{"formula": "TaNCl adsorbate on an ε-TaN(10-11) slab with N termination", "xc": "rev-vdW-DF2", "shortest Ta–N bond length between adsorbate and surface [Å]": 1.97, "minimum Ta(ads)-Ta(surf) bond distance [Å]": 2.87, "shortest N–Ta bond length between adsorbate and surface [Å]": 2.11, "Ta–Cl bond distance in the adsorbate [Å]": 2.32, "Ta–N bond distance in the adsorbate [Å]": 1.89}